DFT results

## C₃NH₅Br [P-1], two-dimensional crystal, 2L
r²SCAN+rVV10 results
calculated band gap: 4.11 eV